Compound & Symmetry & Case & Functional & Remark & Result \\
\hline
CaPtZnAl2 & I4mm & Au substituting for Zn, 1 in 9 & HISS & - & DOS within ~0.4 eV of EF 0.406 states/eV per atom \\
HfW2TiO8 & Cmm2 & - & LAK & - & DOS within ~0.4 eV of EF 0.282 states/eV per atom \\
Sc4TiSb5 (110) & No. 139 & 11.5 Å thick film & PBEsol & - & surface energy σ 0.60 J m-2 \\
Hf4ZnC2Sb & No. 187 & Ta_Hf center (site 1 of 2), 1 out of 16 & AM05 & doubtful: it includes the strain energy of another functional's geometry & substitution energy E_sub 0.76 eV \\